Simulation summary

| compound | system | theory | remark | result |
|---|---|---|---|---|
| amorphous InGaZnO4 cooled from the melt at 270 K/ps | Ga atom (bonded to 4 O; 3.91 Å from the defect) at an O vacancy (charge +2; the missing O was bonded to 2 In and 1 Ga; nearest metals Ga at 2.1 Å, In at 2.4 Å, In at 2.8 Å, Ga at 3.5 Å and In at 3.8 Å) | HSE06 on r2SCAN geometries | such values missed their lab check; a learned potential made the glass; includes a lasting rearrangement of the glass | quadrupole coupling C_Q of ⁷¹Ga 23.1 MHz |
| a-Ga2O3 | Ga atom (bonded to 5 O; 3.66 Å from the defect) at interstitial H (charge -1; as H on metal; nearest metals Ga at 1.6 Å, Ga at 1.9 Å, Ga at 2.8 Å, Ga at 2.9 Å and Ga at 2.9 Å) | LAK on r2SCAN geometries | such values missed their lab check; a learned potential made the glass; usually not the lowest form at this charge | quadrupole coupling C_Q of ⁷¹Ga -13.1 MHz |
| amorphous In-Ga-Zn oxide (In:Ga:Zn = 1:4:1) | Ga atom (bonded to 4 O; to 5 O without the defect; 2.28 Å from the defect) at an O vacancy (charge +2; the missing O was bonded to 3 Ga; nearest metals Ga at 1.8 Å, Ga at 2.1 Å, Ga at 2.3 Å, In at 2.8 Å and Ga at 3.3 Å) | HSE06 on r2SCAN geometries | such values missed their lab check; a learned potential made the glass; includes a lasting rearrangement of the glass | quadrupole coupling C_Q of ⁷¹Ga 18.3 MHz |
| amorphous oxide of Ga and Zn in the atomic ratio 2:1 | Ga atom (bonded to 4 O; 2.76 Å from the defect) at interstitial H (charge +1; as a hydroxyl; nearest metals Ga at 2.2 Å, Ga at 2.3 Å, Ga at 2.6 Å, Ga at 2.8 Å and Ga at 3.4 Å) | LAK on r2SCAN geometries | such values missed their lab check; a learned potential made the glass | quadrupole coupling C_Q of ⁷¹Ga 28.0 MHz |
| amorphous multicomponent oxide with In, Ga and Zn cations in a mole ratio of 1:3:2 | Ga atom (bonded to 4 O at 1.81 to 1.86 Å), defect-free quenched configuration #4 | HSE06 on r2SCAN geometries | such values missed their lab check; a learned potential made the glass | quadrupole coupling C_Q of ⁷¹Ga 16.7 MHz |
| amorphous In-Ga-Zn oxide (In:Ga:Zn = 2:3:1) | Ga atom (bonded to 4 O; 3.37 Å from the defect) at an O vacancy holding one H (charge -1; as H on metal; the missing O was bonded to 1 In and 2 Ga; nearest metals Ga at 2.0 Å, In at 2.1 Å, Ga at 2.2 Å, Ga at 2.6 Å and Ga at 3.4 Å) | LAK on r2SCAN geometries | such values missed their lab check; a learned potential made the glass; it may ionize in a larger cell; metals trap two of the electrons, and in HSE06 such forms are almost never as stable as charge +1 | quadrupole coupling C_Q of ⁷¹Ga -9.0 MHz |
| amorphous In-Ga oxide (In:Ga = 1:1) | Ga atom (bonded to 4 O; to 5 O without the defect; 2.48 Å from the defect) at interstitial H (charge -1; as a hydroxyl; nearest metals Ga at 2.4 Å, Ga at 2.5 Å, In at 2.7 Å, In at 2.7 Å and Ga at 2.7 Å) | r²SCAN | such values missed their lab check; a learned potential made the glass; metals trap two of the electrons, and in HSE06 such forms are almost never as stable as charge +1; includes a lasting rearrangement of the glass | quadrupole coupling C_Q of ⁷¹Ga 18.3 MHz; field-gradient asymmetry η 0.73 |
| amorphous oxide of Ga and Zn in the atomic ratio 5:1 | Ga atom (bonded to 4 O; 3.75 Å from the defect) at an O vacancy (charge 0; the missing O was bonded to 3 Ga; nearest metals Ga at 1.5 Å, Ga at 1.6 Å, Ga at 2.2 Å, Ga at 3.4 Å and Ga at 3.7 Å) | HSE06 on r2SCAN geometries | such values missed their lab check; a learned potential made the glass | quadrupole coupling C_Q of ⁷¹Ga 27.6 MHz |
| amorphous In-Ga-Zn oxide (In:Ga:Zn = 3:1:1) | Ga atom (bonded to 4 O at 1.80 to 1.94 Å), defect-free, quenched sample 3 | HSE06 on r2SCAN geometries | such values missed their lab check; a learned potential made the glass | quadrupole coupling C_Q of ⁷¹Ga 20.2 MHz |
| amorphous multicomponent oxide with In, Ga and Zn cations in a mole ratio of 4:2:3 | Ga atom (bonded to 4 O at 1.82 to 1.89 Å), defect-free quenched configuration #4 | HSE06 on r2SCAN geometries | such values missed their lab check; a learned potential made the glass | quadrupole coupling C_Q of ⁷¹Ga 10.6 MHz |
| amorphous multicomponent oxide with In, Ga and Zn cations in a mole ratio of 2:1:1 | Ga atom (bonded to 5 O at 1.83 to 2.00 Å), defect-free quenched configuration #4 | r2SCAN with semicore states | such values missed their lab check; a learned potential made the glass; the sign means little, as η is near 1 | quadrupole coupling C_Q of ⁷¹Ga 13.2 MHz |
| amorphous multicomponent oxide with In, Ga and Zn cations in a mole ratio of 2:2:1 | Ga atom (bonded to 4 O; 3.98 Å from the defect) at interstitial H (charge +1; as a hydroxyl; nearest metals Ga at 2.4 Å, In at 2.5 Å, Zn at 2.8 Å, Ga at 2.9 Å and In at 3.4 Å) | r²SCAN | such values missed their lab check; a learned potential made the glass | quadrupole coupling C_Q of ⁷¹Ga -19.0 MHz; field-gradient asymmetry η 0.74 |
| amorphous multicomponent oxide with In, Ga and Zn cations in a mole ratio of 1:2:1 | Ga atom (bonded to 6 O at 1.93 to 2.09 Å), defect-free quenched configuration #3 | HSE06 on r2SCAN geometries | such values missed their lab check; a learned potential made the glass | quadrupole coupling C_Q of ⁷¹Ga 17.6 MHz |
| amorphous In-Ga-Zn oxide (In:Ga:Zn = 1:1:2) | Ga atom (bonded to 6 O at 1.89 to 2.12 Å), defect-free, quenched sample 6 | r²SCAN | such values missed their lab check; a learned potential made the glass | quadrupole coupling C_Q of ⁷¹Ga 11.5 MHz; field-gradient asymmetry η 0.56 |
| amorphous oxide of Ga and Zn in the atomic ratio 1:1 | Ga atom (bonded to 4 O at 1.79 to 1.92 Å), defect-free quenched configuration #1 | LAK on r2SCAN geometries | such values missed their lab check; a learned potential made the glass | quadrupole coupling C_Q of ⁷¹Ga 23.8 MHz |
| amorphous multicomponent oxide with In, Ga and Zn cations in a mole ratio of 3:1:2 | Ga atom (bonded to 4 O; 3.60 Å from the defect) at interstitial H (charge -1; as H on metal; nearest metals Zn at 1.8 Å, In at 1.9 Å, In at 2.8 Å, Zn at 3.1 Å and Ga at 3.3 Å) | LAK on r2SCAN geometries | such values missed their lab check; a learned potential made the glass; usually not the lowest form at this charge; the sign means little, as η is near 1 | quadrupole coupling C_Q of ⁷¹Ga 14.5 MHz |